| Crystal | Symmetry | Case | Functional | Remark | Result |
|---|---|---|---|---|---|
| Ti5In4(110) surface | #139 | film thickness 14.3 Å | PBEsol | - | work function Φ 4.5 eV |
| Ba3Sc2Cu2O5S2 | #139 | neutral point defect V_O (site 1 of 2), relative to the pure elements, supercell of 28 atoms | r2SCAN | - | defect formation energy 6.8 eV |
| Nb3WSi2C6 | #156 | point defect Hf_Nb (site 1 of 3), 1 in every 9 substituted | r2SCAN | doubtful: the average over energy may be far from the value at the Fermi level itself, and can even change the other way | D(E) averaged from about 0.4 eV below to about 0.4 eV above EF 0.391 states/eV per atom |
| YbNi2B2C (ytterbium nickel borocarbide) | #139 | (100) slab, film thickness 6.9 Å | LDA | - | D(E) averaged from about 0.2 eV below to about 0.2 eV above EF 0.311 states/eV per atom |
| Mn3FeBC3 | #6 | - | PBEsol | - | Poisson's ratio (Hill) 0.299; speed of sound (longitudinal, polycrystalline) 7.301 km s⁻¹; transverse elastic wave velocity in the polycrystal 3.912 km s⁻¹; θD from elastic constants 645.8 K |
| ferroelectric lithium niobate | - | neutral point defect F_i, 40 atoms per supercell | r2SCAN | - | total spin magnetic moment of the cell 1 μ_B; maximum spin magnetic moment on a single atom 0.457 μ_B |
| Sr7In3O2 | #10 | neutral point defect V_Sr (site 4 of 4), 24 atoms per supercell | r²SCAN+SOC | - | D(E) averaged from about 0.4 eV below to about 0.4 eV above EF 0.485 states/eV per atom |
| AlBNP | #26 | neutral point defect B_Al, relative to the pure elements, supercell of 64 atoms | HSE06 | doubtful: it includes the strain energy of another functional's geometry | defect formation energy 2.0 eV |
| LaSeO3F(001) surface | #11 | film thickness 6.7 Å | PBEsol | - | conduction band minimum below the vacuum level 1.7 eV |
| Zr7P4 | P-1 | - | r²SCAN+D3(BJ) | - | D(E) averaged from about 0.4 eV below to about 0.4 eV above EF 0.611 states/eV per atom |
| Cs4Bi2O5 | #8 | - | PBEsol | - | ΔHf -1.4 eV atom⁻¹ |
| InGaZnO4 | R3m | W substituting for Ga, 1 in 4 | r2SCAN | doubtful: the moment doesn't fit the electron count, so bands are partly filled on this k-mesh | total spin magnetic moment of the cell 2.111 μ_B; maximum spin magnetic moment on a single atom 1.015 μ_B |